Simulation summary

Q: What does DFT-PBEsol give for Al2B6Fe2Si(131) (#65)?
A: The WF is 4.59 eV.

Task: estimate the DFT-HSE06 result for LaAgO2 (R-3m).
Answer: theoretical smallest valence-to-conduction band separation at the same k-point 4.28 eV

Q: What does strained cells' stresses (r²SCAN) give for As2SrZn2 (#164) (temperature: 600, bands: hse06, carriers: electrons, doping: 19)?
A: The longitudinal modulus used as AMSET input is 113 GPa.

Q: What does DFT-r2SCAN give for AlAsSeZn (#160)?
A: The theoretical bandgap energy is 1.99 eV.

Q: What does Boltzmann equation in r²SCAN give for O5Sc2Zn2 (#160)?
A: The ratio of coherence conductivity κ_c to total lattice thermal conductivity κ_L at 300 K (BTE with the r2SCAN functional) is 3.00 %, the ratio of largest to smallest principal lattice thermal conductivity at 300 K from the phonon Boltzmann equation at the r²SCAN level is 1.45, the minimum over directions of the lattice thermal conductivity κ_l at 300 K from r2SCAN Boltzmann transport is 8.13 W/mK, the mean relative phonon linewidth at 300 K (BTE, r2SCAN) is 2.60 % and the lattice thermal conductivity (κ_xx + κ_yy + κ_zz)/3 at 300 K in r2SCAN is 10.6 W/mK.

Q: What does the Wannier-Mott model (on r²SCAN's masses and permittivity) give for Zn3Al3N5 (R3m)?
A: The exciton binding energy in the hydrogenic Wannier model is 0.056 eV and the Wannier-Mott exciton radius is 22.7 angstrom.

Task: estimate the r²SCAN, without spin-orbit coupling, over all directions result for GeNa2S3 (#36).
Answer: CBM effective mass 1.35 m_e

Task: estimate the DFT-r2SCAN result for Hf3TiPt4Sn4 (P-43m).
Answer: net magnetic moment μ 0.00 Bohr magnetons per atom

Task: estimate the DFT-r2SCAN result for CsInO2 (Pnma).
Answer: net magnetic moment μ 0.00 Bohr magnetons per atom

Task: estimate the DFT-r2SCAN result for Li3Lu3O12Te2 (#230).
Answer: rigidity modulus 81 GPa and E 204 GPa

Task: estimate the DFT-r2SCAN result for B4CScZr2 (#166).
Answer: net magnetic moment μ 0.00 Bohr magnetons per atom

Task: estimate the DFT-r2SCAN result for the (10-10) surface of ZnMoN2 (P63mc).
Answer: surface energy γ 2.05 J/m²